DFT results

intermetallic ScHfNi(001) [Pnma], 15.3 Å thin film
functional: PET-OMat-S (machine-learned potential)
surface energy σ: 1.51 J/m^2

Pd5CuIn4 [P4/mmm], (110) surface, 9.1 Å film
functional: PBEsol
surface energy σ: 1.04 J/m^2

ordered Mg0.4Cd0.6S0.2Se0.8(11-20) [R3m], 6.3 Å thin film
functional: HISS
remark: doubtful: it includes the strain energy of another functional's geometry
surface energy σ: 0.46 J/m^2

CaZnSbH(11-20) [R-3m], 6.5 Å thin film
functional: HSE06
surface energy σ: 0.53 J/m^2

ordered GaAs0.8Sb0.2(100) [I-4m2], 6.1 Å thin film
functional: r2SCAN
surface energy σ: 0.71 J/m^2

Sc4GaGeC2(11-20) [P-6m2], 8.2 Å thin film
functional: PBEsol
surface energy σ: 1.48 J/m^2

intermetallic MgLaYAg(110) [P4mm], 10.6 Å thin film
functional: MS-PBEl
remark: doubtful: it includes the strain energy of another functional's geometry
surface energy σ: 0.90 J/m^2

vanadium gallium carbide (V2GaC) [P6_3/mmc], (10-10) surface plane, 12.6 Å thin film
functional: HSE06
remark: doubtful: it includes the strain energy of another functional's geometry
surface energy σ: 3.20 J/m^2

Cs2Rb2OAt2 [I4/mmm], (100) surface, 11.3 Å film
functional: PBEsol
surface energy σ: 0.15 J/m^2

calcium zinc phosphide (CaZnP) [C2/m], (100) surface plane, 9.6 Å thin film
functional: PBEsol+D3(BJ)
remark: doubtful: it includes the strain energy of another functional's geometry
surface energy σ: 1.38 J/m^2

Ca2MgO3 [Immm], (001) surface, 9.8 Å film
functional: r2SCAN+D4
surface energy σ: 1.69 J/m^2

chromium silicide (Cr3Si4) [I4/mmm], (110) surface plane, 6.4 Å thin film
functional: r2SCAN+rVV10
surface energy σ: 2.16 J/m^2